formula, space group, system, theory, remark, result
reaction [SiO2(OH)2]²⁻ + C2H6O2 ⇌ [SiO2(C2H5O2)(OH)]²⁻ + H2O in aqueous solution, -, "ligand, in any protonation state: ethylene glycol", ωB97M-V/C-PCM//B3LYP-D4 with no outer waters, "not checked against measurements, and ωB97M-V/SMD's mean absolute error on binding constants is 8.1 log units", log K at 25 °C 3.6
monoclinic (P21/c) HfO2 with Ba on 3.12% of the cation sites and compensating vacancies on 1.56% of the O sites, -, "clamped to the polar phase's (111) plane at -1% biaxial strain, in its own lowest orientation, one quasi-random Hf31BaO63 cell", DFT (LDA), not checked against measurements, "ε_r^S (static, mean) 21.1; static permittivity normal to the film at fixed strain, with its long axis at about 55° to the film's normal, its twofold axis at about 55° to the film's normal and the normal within its acute angle 19.5; mean optical dielectric constant 4.95; smallest principal value of ε_r^S (static) 15.7; intermediate principal clamped static permittivity ε^S 20.6; highest principal component of the static clamped-strain permittivity 27.0"
splitting of adsorbed cyclo[CH(SiH3)CHCHCHCH] into surface-bound Cp and SiH3 fragments on the PtSi(011) slab terminated by silicon (cell edges b < a < c), -, -, harmonic transition-state theory on rev-vdW-DF2, this method missed its lab check on barriers, "lg(k_fwd/s⁻¹) at 200 °C -2.3; lg(k_fwd/s⁻¹) at 300 °C 0.5; lg(k_fwd/s⁻¹) at 400 °C 2.4; log10(k_rev/s⁻¹) at 300 °C, per site at unit coverages -1.2; log10 γ at 300 °C, γ = reaction probability per gas-surface collision -0.9"
Cu(NH2OH)(OH)(H2O)3⁺ (aq), -, "square pyramidal, doublet, ligand bound by 1 amine N, protonated at O on N; ligand, in any protonation state: hydroxylamine", B3LYP-D4/C-PCM with no outer waters, -, bond length r(O-H) at the H bearing the most positive charge 0.972 Å; zero-point vibrational energy (ZPVE) 338.6 kJ/mol; number of atoms coordinated to Cu 5
substitutional chlorine impurity (Cl_O) in low-density (5.53 g cm⁻³) amorphous InGaZnO4, -, "mean over sites, Fermi level at the conduction band minimum, against ½Cl2 and ½O2", DFT-r2SCAN, a learned potential made the glass; not checked against measurements, formation energy in charge state +1 1.23 eV
a-In–Ga–Zn–O with cation ratio In:Ga:Zn = 5:1:3, -, "Ga atom (bonded to 4 O; 2.76 Å from the defect) at interstitial H (charge +1; as a hydroxyl; nearest metals Zn at 2.4 Å, In at 2.7 Å, Ga at 2.8 Å, In at 2.8 Å and Zn at 3.0 Å)", DFT-r2SCAN, "not checked against measurements; a learned potential made the glass; without the cell's charged background, about 0.2 eV higher per unit of positive charge; with the core hole its sign may differ", initial-state contribution to the Ga 1s binding energy shift from the average over Ga atoms in the defect-free film 0.20 eV; initial-state Ga 1s core-level binding energy shift relative to the same atom in the defect-free structure -0.11 eV
an isolated pair of neutral Ba and Ir atoms, -, "lowest electronic state found, head-on collision, by centre-of-mass energy", scalar-relativistic Hartree-Fock, "not checked against measurements; lacks spin-orbit coupling, which matters here", r_min at 3 eV 1.960 Å; r_min at 10 eV 1.737 Å; r_min at 30 eV 1.522 Å; r_min at 100 eV 1.265 Å
clean molybdenum (110) surface, -, "1-hexene adsorbed, in-plane cell area 1.12 nm²", r²SCAN+rVV10, -, "difference in cell dipole moment, after minus before adsorption (positive if its positive end points outward) 0.45 e Å; work-function shift on adsorption -0.75 eV; vibrational zero-point term in the adsorption energy -0.10 eV; ΔS_ads^harm at 250 °C, 1 bar -208 J/(mol K)"
gas-phase DEA pathway from Ni(OH)2 to the fragment anion OH⁻ and its neutral counterpart Ni(OH), -, -, ωB97M-V//ωB97X-D3(BJ), not checked against measurements, thermodynamic threshold (T = 0 K) 2.32 eV
anatase-type TiO2 with Hf occupying 1 of the Ti sites in 8 formula units, -, "epitaxial (001) film, -2% in-plane biaxial strain, P-4 symmetry", r²SCAN+rVV10, not checked against measurements, average bond length at the Ti sites 1.934 Å; d_min of Ti bonds 1.878 Å; effective coordination number of Ti 5.8; maximum displacement of titanium atoms from their ideal sites 0.07 Å; average bond length at the Hf sites 2.036 Å; d_min of Hf bonds 2.007 Å
C6H15NO3 in an aqueous medium, -, "singlet, protonated at alcohol O ×3; ligand, in any protonation state: triethanolamine", B3LYP-D4/C-PCM with no outer waters, -, bond length r(O-H) at the H bearing the most positive charge 0.968 Å; zero-point vibrational energy (ZPVE) 579.6 kJ/mol
H-terminated Ge(111) (one H per surface Ge atom), -, "etch step (*Ge)3GeH + HBr(g) → (*Ge)2GeHBr + *GeH (HBr breaking the Ge-Ge back bond), A_cell = 1.25 nm²", HSE06-D3(BJ)//r²SCAN+rVV10, "its k-points omit Γ, so the gap may be too wide", "calculated pre-reaction bandgap of the thin slab with surface states 1.82 eV; pre-reaction highest occupied energy level of the slab with respect to vacuum -4.86 eV; E_LUMO (slab, before reaction, vs. vacuum) -3.04 eV; calculated thin-slab energy gap at the reaction saddle point, taking surface states into account 1.63 eV; calculated electronic band gap of the product-adsorbed thin slab, with surface states included 1.87 eV"
Pt adatom on a free-standing 1T-SnS2 monolayer containing a single top-layer S vacancy, -, -, HSE06+rVV10 on r²SCAN+rVV10 geometries, the same calculation in r2SCAN+rVV10 missed its lab check, "binding energy at the most stable site, relative to the free atom (positive = bound) 6.42 eV; saddle-point energy for passing through, measured from the free-atom limit -4.22 eV; energy at the global minimum site vs. adatom on the pristine sheet -1.77 eV; energy at the through-sheet saddle point with respect to an adatom on the defect-free sheet 0.42 eV"
amorphous SiO2 with one added Sb atom, -, "q = 0 e, averaged over the simulation cells", DFT-r2SCAN, not checked against measurements; a learned potential made the glass, migration barrier over 10 Å from the lowest-energy site 1.67 eV
gas-phase reaction AlMe(NH2)2 → Al(NH2)2 + Me, -, -, a collision-limit estimate on PBE0-D3(BJ), not checked against measurements, log10 of the upper-bound first-order rate constant (s⁻¹) in the high-pressure limit at 200 °C -19.6; log10 of the upper-bound first-order rate constant (s⁻¹) in the high-pressure limit at 300 °C -13.0; log10 of the upper-bound first-order rate constant (s⁻¹) in the high-pressure limit at 400 °C -8.4
dissociative electron attachment to gas-phase CrBr4 yielding Br⁻ and CrBr3, -, -, PBE0-D3(BJ)//ωB97X-D3(BJ), not checked against measurements, thermodynamic threshold (T = 0 K) -1.39 eV
"methylated a-SiO2 representing SiOCH, with surface densities of 2.8 nm⁻² for Si-CH3 and 1.4 nm⁻² for OH", -, "reaction O-H* + Ru(EtCp)2 → O-Ru(EtCp)* + EtCpH (Ru(EtCp)2 = bis(ethylcyclopentadienyl)ruthenium) at a full inhibitor layer of bis(dimethylamino)dimethylsilane (bound by SiMe2(NMe2)2 + H* → SiC4H12N* + C2H7N; 0.7 per nm²), A = 1.45 nm², P = 10 Pa", transition-state theory on ωB97M-V//r²SCAN+rVV10, not checked against measurements; an unconfirmed saddle; one patch of a glass that a learned potential made; the slab may have a lower form; with estimated vibrations, "E_a(from adsorbed state, 250 °C) in the Arrhenius rate law 2.67 eV; common logarithm of the forward reaction rate coefficient (per second, from the adsorbed state) at 250 °C -12.6; lg(k_rev/s⁻¹), T = 250 °C 6.9; lg of the reactive collision probability at the surface at 250 °C -23.5"
clean 2×1-reconstructed Si(001) surface containing rebonded SB steps, -, "reaction SiHCl3(g) → SiCl3* + H* (dissociative adsorption) at the two atoms of the upper terrace's last dimer (bare Si and bare Si), in-plane supercell area 4.73 nm²", rev-vdW-DF2//r²SCAN+rVV10, "not checked against measurements; the steps were kept buckled, though a level form with spins is lower in some methods", "binding energy before reaction (negative if bound) -0.45 eV; reaction energy ΔE, separated reactants → product -2.16 eV"
transition state (TS) of HfI4(g) + cyclo[OSiH2OSiH2OSiH2](g) → Hf(OSiH2OSiH2OSiH2I)I3(g), -, singlet path; second reactant: a molecular model of a siloxane ring of three Si; surface modeled: silica, ωB97X-D3(BJ), -, forming Si–I bond length 2.67 Å; Mayer bond order of the forming Si-I bond 0.69
"wz-GaN:Ca,Zr with 16.7% Ca and 16.7% Zr as percentages of all cation sites", -, "cell and ions relaxed to zero stress, one Ga32Ca8Zr8N48 SQS cell, single ferroelectric domain", DFT-r2SCAN, not checked against measurements, C11 240 GPa; C12 121 GPa; C13 108 GPa; C33 215 GPa; C44 65 GPa
H-loss channel forming CH2CCl⁻ in DEA to gaseous C2H3Cl, -, parent molecule: chloroethylene, ωB97M-V//ωB97X-D3(BJ), not checked against measurements, thermodynamic threshold (T = 0 K) 2.88 eV
H-terminated Si0.5Ge0.5(001)-(2×1) at the in-plane lattice parameter of Si (−2.0% strain), -, "reaction BH3(g) + H* → BH2* + H2(g) (exchange with a surface group; the two bonds swap partners) at a surface Si atom, in-plane supercell area 2.36 nm²", r²SCAN+rVV10, not checked against measurements; one random arrangement of the alloy; other bonds change too, E(separated products) − E(separated reactants) -0.10 eV; reaction energy excluding product desorption (separated reactants to adsorbed products) -0.15 eV; desorption energy of the gaseous product 0.05 eV
amorphous Al2O3 with 7.2 OH per 100 Å² of surface, -, "inhibitor layer of trichloro(propyl)silane (bound by Si(nPr)Cl3 + H* → SiC3H7Cl2* + HCl), in-plane cell area 1.11 nm²", optB88-vdW//r²SCAN+rVV10, r2SCAN+rVV10 missed its lab check on layers' densities and losses; one patch of a glass that a learned potential made; the slab has a lower form, "full-layer coverage, until sites run out or further molecules gain over 0.8 eV less than the first 2.7 molecules per nm²"
"O-terminated TiN(111) (1 ML of O on the sites of the next N layer, with H on one third of the O atoms)", -, "F atom (bonded to Ti of the surface; accepting an H bond from O) of reacted ClF3 (split into Cl (on Ti), 2 × F (on Ti) and HF (with H from the slab, with no bond to the surface)), areal coverage of 1.08 per square nanometer", PBEsol ΔSCF on r²SCAN+rVV10 geometries, "its lab check passed, but had no case like this; an idealized termination; other products may be lower", "F 1s binding energy (referenced to the Fermi level, calibrated to one measured line) 684.51 eV"
"pyridine/Ir(111), clean surface", -, "non-dissociative adsorption, θ = 0.98 nm⁻²", r²SCAN+rVV10, -, "E_def(surface) 0.43 eV; ΔE_def of the adsorbate 1.49 eV; interaction energy (E_int) of the distorted fragments, adsorbate and surface -4.14 eV; dispersion component of the adsorption energy from the nonlocal correlation functional -0.74 eV"
amorphous Si4O5N2, -, "one HF molecule, at one cell's bottleneck, in a ring of 6 Si, 1 N and 5 O atoms, centred 2.11 Å from the nearest atom of the undisturbed glass, closest contact H to O 1.55 Å", transition-state theory on r²SCAN+rVV10, "not checked against measurements; a learned potential made the glass; may hold only below about 10^3 Pa; for the intact gas, which may also react with the glass; uncertain by an order of magnitude or more; a real film may be far more permeable", "log₁₀[P/(mol m⁻¹ s⁻¹ Pa⁻¹)] (that cell, dilute gas, 25 °C) -23.5"
beta-Ga2O3, C2/m, "Al on Ga's site next to interstitial O, charge +1, spin 1/2, on the Ga site with 6 O at a mean 2.00 Å, about C1 symmetry, nucleus: O with 1 O at 1.31 Å and 2 Ga at 2.06 Å, part of the defect, 1.31 Å from the atom with the most spin", DFT-HSE06, -, spin-up minus spin-down p occupation in the atom's PAW sphere 0.347 electrons
non-crystalline Ga-Zn oxide of metal composition Ga:Zn = 1:5, -, "Zn atom (neighbours O at 1.95, 1.98, 2.03 and 2.13 Å; nearest metal Zn at 2.87 Å; 3.05 Å from the defect) at an O vacancy (charge +1; the missing O was bonded to 4 Zn; nearest metals Zn at 1.8 Å, Zn at 2.3 Å, Zn at 2.5 Å, Zn at 2.7 Å and Zn at 3.1 Å)", LAK on r²SCAN geometries, not checked against measurements; a learned potential made the glass; it may ionize in a larger cell; the isotropic part lacks core polarization; this form is never the stable one in HSE06, isotropic part of the ⁶⁷Zn hyperfine interaction 21.6 MHz; zinc-67 principal hyperfine parameter A of smallest magnitude 19.4 MHz; principal ⁶⁷Zn HFCC (middle in magnitude) 20.5 MHz; ⁶⁷Zn hyperfine coupling A_zz (largest-magnitude principal value) 25.0 MHz
Ta(HN(CH3)2)(N(CH3)2)4N adsorbed on N-terminated ε-TaN(10-11), -, -, rev-vdW-DF2, "some starts fell apart, so it may be short-lived", Bader charge on the adsorbate (net) -1.03 e; work function shift on adsorption at 1 adsorbate per 1.96 nm² -1.06 eV; upper end of the adsorbate's harmonic vibrational spectrum 3384 cm-1
4H-silicon carbide, -, "carbon–boron complex (C_{i}–B_{C}), 4H polytype, charge 0, spin 1/2, on the quasi-cubic site of C, about Cs symmetry, nucleus: Si with 4 C at 1.91 to 1.94 Å, 2.49 Å from the atom with the most spin", PBEsol on HSE06 geometries, this charge is never the stable one; the isotropic part lacks core polarization, isotropic hyperfine interaction with the ²⁹Si nucleus -2.41 MHz; b(²⁹Si) (A∥ = a + 2b) -3.26 MHz
H3PO4-induced splitting of the Si–N bond in a water-solvated silicon nitride cluster (Si(NHSiH3)3-NH2), -, "with 3 extra explicit water molecules and 1 M etchant, via an associative route", PBE0-D3(BJ)/SMD//B3LYP-D4, this method missed its lab check, Gibbs free energy of the product complex relative to the separated reactants at 25 °C -85.8 kJ/mol
Ni, Fm-3m, Pd on Ni's site, RPBE, this method missed its lab check, "relaxation volume ΔV_rel 5.2 Å^3; dE_f/dε for biaxial strain in the (111) plane, tension positive -83 meV/%; formation energy change per unit tensile strain under [100] uniaxial stress -17 meV/%"